DFT results

Calculations on the (110) surface of Zr5Rh4Cu [P4/mmm] (4.6 Å film) with HSE06 yield an electron work function of 3.78 eV.

With r²SCAN, we obtain for the AlPd2SrZn(100) surface [I-4m2] (film thickness 8.3 Å) a DOS within ~0.2 eV of EF of 0.473 states/eV per atom.

With HSE06, we obtain for Bi substituting for Si in TaSi2 [P3112] (1 in 18) a DOS within ~0.4 eV of EF of 0.247 states/eV per atom.

With HSE06, we obtain for Ge substituting for Zn in spinel ZnGa2O4 [Fd-3m] (1 in 4) a calculated widest DOS gap near the Fermi level EF of 1.874 eV and a calculated electronic gap between occupied and empty levels of 1.698 eV.

Calculations on the GaTi3(111) surface [Pm-3m] (film thickness 13.7 Å) with PBEsol yield a calculated bandgap of 0.00 eV.

Calculations on a freestanding sheet of orthorhombic As2Si [Pbam] (2L) with LDA yield a calculated bandgap of 1.18 eV.

With r2SCAN+D3(BJ), we obtain for a freestanding sheet of Se5Zr [Cmcm] (2L) an average nearest-neighbor distance ⟨dNN⟩ of 2.545 Å, a thickness excluding van der Waals radii of 12.20 Å and an average layer spacing d_avg of 6.905 Å.

Calculations on a neutral carbon vacancy (VC) in CSb2Sc2Y2 [I4/mmm] (35-atom supercell) with PBEsol yield a DOS within ~0.4 eV of EF of 0.800 states/eV per atom.

Calculations on the CaS4Sr3(110) surface [P4/mmm] (film thickness 11.8 Å) with r²SCAN yield an IP of 4.79 eV.

With r²SCAN, we obtain for Pd5Sn [R32] a unit-cell parameter a of 4.839 Å, a c of 13.88 Å, a mass density of 11.52 g cm⁻³, an average nearest-neighbor distance ⟨dNN⟩ of 2.790 Å and an average distance from Pd to its 12 nearest neighbors of 2.807 Å.

With PET-OMat-S (machine-learned potential), we obtain for a neutral Cu vacancy (site 4 of 5) in AuCu7Sn8 [P2/m] (32-atom cell, from the pure elements) an energy of formation of 0.56 eV.

Calculations on N substituting for O (site 2 of 3) in Bi3GaO6 [P21/c] (1 in 24) with r²SCAN (remark: doubtful: it includes the strain energy of another functional's geometry) yield an energy of substitution of 4.20 eV.

With r²SCAN, we obtain for the AlAu2CaGa(100) surface [I-4m2] (film thickness 4.1 Å) a DOS within ~0.2 eV of EF of 0.895 states/eV per atom.

Calculations on an aluminum dopant on a gallium site (AlGa) in GaTi2 [I4/mmm] (1 of 9 replaced) with PBEsol yield an energy of substitution of 0.35 eV.

Calculations on Au4CuInSn6 [P1] with HSE06 yield a DOS within ~0.4 eV of EF of 0.335 states/eV per atom.

Calculations on the Bi2O2S(001) surface [Pnnm] (film thickness 9.5 Å) with MS2 yield an IP of 4.84 eV.